Calculated properties

| crystal | space group | method | energy of formation [eV/atom] | experiment |
|---|---|---|---|---|
| La1 N6 Sc1 W2 | C2/c, monoclinic | HSE | -1.0 | - |
| Ge1 O2 | Fddd, orthorhombic | HSE | -1.7 | Ge1 O2 (phase not stated): formation enthalpy = -538 kJ/mol (298 K) |
| K6 Mo3 O13 Rb1 | P-1, triclinic | r²SCAN+U | -2.1 | - |
| Ac2 K1 Te3 | P6_3/mmc, hexagonal | r²SCAN+rVV10 | -1.7 | - |